DFT results

r2SCAN+D3(BJ) run on ReMoS3Se (Cm, #8), ultrathin sheet, 3 layers finished: mean distance to the nearest neighbour = 2.400 Å, height between the outermost atoms = 15.93 Å, mean spacing of the layers = 6.276 Å
r²SCAN run on SnZnPdIr(100) surface (I-4m2, #119), 12.4 Å film finished: mean distance to the nearest neighbour = 2.657 Å, distance between the film's outermost nuclei = 11.00 Å, shortest distance between two atoms = 2.551 Å
PBEsol run on Y5P4S, (100) surface slab, about 9 Å thick ({310} on the underlying cubic axes), with Sc for the outermost Y finished: mean distance to the nearest neighbour = 2.655 Å, height between the outermost atoms = 7.950 Å, distance from a replaced site to the nearest atom of the rest of the film = 2.501 Å
r²SCAN run on AgCu6 (Immm), (010) surface, 7.0 Å film finished: mean distance to the nearest neighbour = 2.486 Å, distance between the film's outermost nuclei = 5.481 Å, shortest distance between two atoms = 2.449 Å